Simulation summary

HSE06 run on BiCd2O6As (Cmc2_1) finished: theoretical direct band gap = 3.75 eV
HSE06 run on Cd2K2O3 (P2_1/c) finished: theoretical direct band gap = 1.93 eV
HSE06 run on ScGaB2O6 (R-3) finished: theoretical direct band gap = 6.73 eV
HSE06 run on Rb2UO4 (rubidium monouranate) (I4/mmm) finished: theoretical direct band gap = 3.96 eV